NbWTe4 [P-3m1], neutral Nb vacancy, 48-atom cell, from the pure elements by rVV10 -> formation energy 2.1 eV
Ba2SiSe5 [Cm], neutral Se-on-Si antisite, 32-atom cell, from the pure elements by GGA-PBEsol (remark: doubtful: the cell, or its vacuum, may be too small for this result) -> formation energy 2.2 eV
YLuGe2O7 [C2], neutral O vacancy (site 2 of 4), 33-atom cell, from the pure elements by r²SCAN (remark: doubtful: it includes the strain energy of another functional's geometry) -> formation energy 4.2 eV
monoclinic ordered Ba$_{2}$AsCl$_{0.5}$I$_{0.5}$ [P2/m, #10], neutral arsenic self-interstitial, supercell size: 32 atoms, reference: pure elements by r2SCAN+rVV10 -> formation energy 1.0 eV
tetragonal TiCo$_{2}$Pt [P4$_{2}$/mmc, #131], neutral platinum-on-titanium antisite defect, supercell size: 32 atoms, reference: pure elements by MACE-MPA-0 (machine-learned potential) -> formation energy 2.3 eV
In5Ga3Se5S3 [P3m1], neutral In vacancy (site 4 of 5), 48-atom cell, from the pure elements by vdW-DF2 (remark: doubtful: it includes the strain energy of another functional's geometry) -> formation energy 2.6 eV
tetragonal MgRh$_{2}$PdB [P4/mmm, #123], neutral boron-on-palladium antisite defect, supercell size: 30 atoms, reference: pure elements by r2SCAN+SOC (remark: doubtful: it includes the strain energy of another functional's geometry) -> formation energy 0.2 eV
monoclinic Au$_{8}$Al [C2/m, #12], neutral vacant gold site (site 3 of 3), 27-atom host supercell, Au-rich regime by r²SCAN (remark: doubtful: the cells may differ in a second way, such as a distortion that only some of them made, so their differences needn't come from the stated change) -> formation energy 0.1 eV
tetragonal ordered Hg$_{0.5}$Zn$_{0.5}$Se$_{0.75}$Te$_{0.25}$ [P$\bar{4}$m2, #115], neutral hydrogen interstitial defect, supercell size: 32 atoms, reference: pure elements by GGA-PBEsol -> formation energy 1.3 eV
rhombohedral NaRhSe$_{2}$ [R$\bar{3}$m, #166], neutral rhodium-on-selenium antisite defect, supercell size: 28 atoms, reference: pure elements by MACE-MPA-0 (machine-learned potential) -> formation energy 3.1 eV
Ag3Mn3VSe8 [R-3m], neutral V interstitial, 30-atom cell, from the pure elements by r2SCAN+rVV10 (remark: doubtful: it includes the strain energy of another functional's geometry) -> formation energy -1.5 eV
triclinic Sr$_{3}$In$_{7}$Ga$_{4}$ [P$\bar{1}$, #2], neutral vacant indium site (4-fold site), supercell size: 28 atoms, reference: pure elements by MS1 (remark: doubtful: it includes the strain energy of another functional's geometry) -> formation energy 0.7 eV
Ge3Si2C [I-4m2], neutral Ge vacancy (next to 4 Si), 54-atom cell, from the pure elements by SevenNet-l3i5 (machine-learned potential) (remark: doubtful: it relaxed to a cell whose proportions differ from the given one's by over 8%) -> formation energy 0.3 eV
tetragonal YSc$_{2}$GaN [P4/mmm, #123], neutral yttrium-on-scandium antisite defect, supercell size: 30 atoms, reference: pure elements by r²SCAN -> formation energy 0.4 eV
tetragonal Sr$_{2}$Zn$_{3}$SnGe$_{4}$ [P$\bar{4}$m2, #115], neutral strontium-on-zinc antisite defect (4-fold site), supercell size: 30 atoms, reference: pure elements by GAM (remark: doubtful: it includes the strain energy of another functional's geometry) -> formation energy 1.0 eV
orthorhombic Mg$_{2}$Ag$_{3}$In [Cmmm, #65], neutral hydrogen interstitial defect, supercell size: 36 atoms, reference: pure elements by r2SCAN+SOC (remark: doubtful: it includes the strain energy of another functional's geometry) -> formation energy 0.6 eV
triclinic Pt$_{2}$Cu [P$\bar{1}$, #2], neutral vacant platinum site (site 2 of 4), 36-atom host supercell, Pt-rich regime by r2SCAN+SOC (remark: doubtful: it includes the strain energy of another functional's geometry) -> formation energy 1.3 eV
rhombohedral Sr$_{2}$Pd$_{3}$Ge [R$\bar{3}$m, #166], neutral vacant palladium site, supercell size: 24 atoms, reference: pure elements by r²SCAN -> formation energy 1.6 eV
Ta2Pt9Ni [P4/mmm], neutral Pt vacancy (site 4 of 4), 24-atom cell, from the pure elements by GGA-PBEsol -> formation energy 1.9 eV
triclinic Hf$_{2}$Mo$_{2}$C$_{3}$ [P$\bar{1}$, #2], neutral vacant carbon site (next to 4 Hf and 2 Mo), supercell size: 35 atoms, reference: pure elements by rev-vdW-DF2 (remark: doubtful: it includes the strain energy of another functional's geometry) -> formation energy 1.8 eV
SnGa2O4 [Ama2], neutral Sn vacancy, 42-atom cell, from the pure elements by HSE -> formation energy 4.1 eV
monoclinic ordered Cd$_{0.25}$Zn$_{0.75}$O [P2$_{1}$, #4], neutral cadmium self-interstitial, supercell size: 32 atoms, reference: pure elements by SevenNet-0 (machine-learned potential) -> formation energy 2.1 eV
orthorhombic PtSnTe [Pca2$_{1}$, #29], neutral vacant tin site, supercell size: 24 atoms, reference: pure elements by MACE-MPA-0 (machine-learned potential) -> formation energy 2.6 eV
orthorhombic AuAg$_{4}$In$_{7}$ [Amm2, #38], neutral boron interstitial defect, supercell size: 24 atoms, reference: pure elements by r2SCAN+SOC (remark: doubtful: it includes the strain energy of another functional's geometry) -> formation energy 1.7 eV
monoclinic Zn$_{3}$S$_{2}$Se [Pm, #6], neutral vacant zinc site (site 6 of 6), supercell size: 24 atoms, reference: pure elements by r2SCAN+rVV10 -> formation energy 4.2 eV
cubic YIrZn$_{4}$ [F$\bar{4}$3m, #216], neutral yttrium-on-zinc antisite defect, supercell size: 24 atoms, reference: pure elements by GGA-PBEsol -> formation energy 3.4 eV
monoclinic YSc$_{4}$In$_{3}$N$_{8}$ [Pm, #6], neutral vacant scandium site (site 3 of 4), supercell size: 32 atoms, reference: pure elements by r²SCAN -> formation energy 9.7 eV
tetragonal Ca$_{2}$La$_{4}$As$_{3}$N$_{2}$ [I4/mmm, #139], neutral vacant nitrogen site, supercell size: 33 atoms, reference: pure elements by r²SCAN -> formation energy 3.3 eV
tetragonal BeCdSe$_{2}$ [P$\bar{4}$m2, #115], neutral beryllium self-interstitial, supercell size: 32 atoms, reference: pure elements by TPSS (remark: doubtful: it includes the strain energy of another functional's geometry) -> formation energy 2.4 eV
monoclinic Mg$_{6}$InGa$_{5}$ [C2/m, #12], neutral vacant gallium site (site 3 of 3), supercell size: 24 atoms, reference: pure elements by r2SCAN+D3(BJ)-ATM -> formation energy 0.9 eV
rhombohedral Mg$_{3}$Zn$_{4}$S$_{2}$Se$_{5}$ [R3m, #160], neutral vacant magnesium site (next to 3 S and 1 Se), supercell size: 42 atoms, reference: pure elements by r²SCAN -> formation energy 6.4 eV
tetragonal ordered ScSe$_{0.8}$S$_{0.2}$ [I4/m, #87], neutral vacant scandium site (next to 2 S and 4 Se), supercell size: 30 atoms, reference: pure elements by GGA-PBEsol -> formation energy 1.1 eV